DFT results

With r2SCAN+rVV10 shifted to the HSE06 gap, we obtain for C₁₂H₁₁Br₄NO₂ (space group P2₁, No. 4) an onset of direct absorption at 1 per μm of 5.19 eV, a theoretical onset above band gap of 0.12 eV, an onset of direct absorption at 10 per μm of 5.94 eV, a direct absorption at 589 nm of 0.00 per μm and an efficiency of an ideal solar cell 0.5 μm thick by direct absorption of 0.0 %.

With r2SCAN with spin–orbit coupling, we obtain for RaSr4Ti5O15 (space group P4/mmm) a valence spin splitting of 0.00 meV, a valence spin splitting coefficient α of 0.00 eV Å, a conduction spin splitting of 0.00 meV and a conduction spin splitting coefficient α of 0.00 eV Å.